Simulation summary

Formula & Case & Method & Remark & ΔE‡ from the separately adsorbed reactants [eV] \\
\hline
the reaction NiCl2* + Si* → NiCl* + SiCl* on Ni/Si-terminated NiSi(111) & - & r2SCAN+rVV10//rev-vdW-DF2 & the same calculation in rev-vdW-DF2 missed its lab check & 0.68 \\
reaction Rh(EtCp)(chd)* + O* → Rh(chd)* + cyclo[C(CH2CH3)(O)CHCHCHCH]* on Rh(211) & chd: 1,3-cyclohexadiene & r2SCAN+rVV10//rev-vdW-DF2 & the same calculation in rev-vdW-DF2 missed its lab check; a much lower path may exist; only an estimate, as no saddle converged; the slab's lower magnetic state isn't used & 2.71 \\